Ca3Sb2Te2S4 (R-3m) by r2SCAN+rVV10 → hole effective mass in the ab plane 1.5 mₑ, c-axis hole effective mass 1.4 mₑ
Rb6ZnCl8 (R-3) by r2SCAN+rVV10 → hole effective mass in the ab plane 16 mₑ
Rb2HgPuCl6 (P-1) by r2SCAN+rVV10 → effective hole mass 5° away from the [1−11] direction 1.3 mₑ, effective hole mass 20° away from the [10−1] direction 3.3 mₑ, hole effective mass at 8° from the b axis 5.4 mₑ
ordered BaTe0.5Se0.5 (R3m) by r2SCAN+rVV10 → hole effective mass in the ab plane 1.6 mₑ, c-axis hole effective mass 0.30 mₑ
Sr3VSi2O8 (P-3m1) by r2SCAN+U → hole effective mass in the ab plane 5.1 mₑ
RbSmSe2 (R-3m) by r2SCAN+rVV10 → hole effective mass in the ab plane 0.52 mₑ, c-axis hole effective mass 3.2 mₑ
MgMn2(PO4)2 (P-1) by r2SCAN+U → effective hole mass 10° away from the [1−10] direction 8.1 mₑ, m_h* (11° from c*) 25 mₑ
PbPuF6 (R-3m) by r2SCAN meta-GGA → hole effective mass in the ab plane 2.2 mₑ, c-axis hole effective mass 2.4 mₑ
BaCaMnS3 (Pnma) by r2SCAN meta-GGA → c-axis hole effective mass 3.2 mₑ, a-axis hole effective mass 4.4 mₑ, m_h* along b 15 mₑ
Ba2CmTaO6 (R-3) by r2SCAN meta-GGA → hole effective mass in the ab plane 8.1 mₑ, c-axis hole effective mass 4.7 mₑ
K2NaZn2H5C4O14 (P21/c) by r2SCAN+rVV10 → m_h* (3° from c*) 6.0 mₑ, m_h* along b 15 mₑ, effective hole mass along a direction 3° from the a axis 18 mₑ
Cu2Pt(NH3)2(CN)6 (P-3m1) by r2SCAN+rVV10 → hole effective mass in the ab plane 42 mₑ, c-axis hole effective mass 3.2 mₑ
TiV2Se4 (Fdd2) by r2SCAN meta-GGA → a-axis hole effective mass 1.9 mₑ, c-axis hole effective mass 2.5 mₑ, m_h* along b 2.9 mₑ
Ca3As4 (Fdd2) by r2SCAN+rVV10 → a-axis hole effective mass 0.84 mₑ, c-axis hole effective mass 1.1 mₑ, m_h* along b 3.5 mₑ
FeGeSi30 (P1) by r2SCAN meta-GGA → effective hole mass 9° away from the [011] direction 0.21 mₑ, effective hole mass 14° away from the [01−1] direction 0.44 mₑ, m_h at 12° to the (100) plane normal 0.78 mₑ
LaSc(PO4)2 (P-3m1) by r2SCAN meta-GGA → hole effective mass in the ab plane 1.5 mₑ, c-axis hole effective mass 35 mₑ
YCdInS4 (Imma) by r2SCAN meta-GGA → m_h* along b 0.66 mₑ, a-axis hole effective mass 1.5 mₑ, c-axis hole effective mass 1.6 mₑ
K14In4O13 (P21/c) by r2SCAN meta-GGA → c-axis hole effective mass 14 mₑ, hole effective mass perpendicular to the bc plane 21 mₑ
Ho2HfS5 (Pnma) by r2SCAN meta-GGA → c-axis hole effective mass 0.54 mₑ, m_h* along b 0.81 mₑ, a-axis hole effective mass 0.97 mₑ
YInTeO6 (P-31c) by r2SCAN meta-GGA → hole effective mass in the ab plane 9.9 mₑ, c-axis hole effective mass 5.3 mₑ
Hg2NiF8 (C2/m) by r2SCAN+U+rVV10 → hole eff. mass (9° from c) 0.97 mₑ, m_h at 9° to the (100) plane normal 3.4 mₑ
CmP5 (P21/m) by r2SCAN meta-GGA → effective hole mass along a direction 10° from the a axis 0.70 mₑ, m_h* along b 0.71 mₑ, m_h* (10° from c*) 5.2 mₑ
C12H14Cl2N2 (Pnnm) by r2SCAN+rVV10 → c-axis hole effective mass 6.9 mₑ, a-axis hole effective mass 13 mₑ, m_h* along b 30 mₑ
Li4TaN3 (Ibca) by r2SCAN meta-GGA → m_h* along b 2.3 mₑ, a-axis hole effective mass 3.0 mₑ, c-axis hole effective mass 3.1 mₑ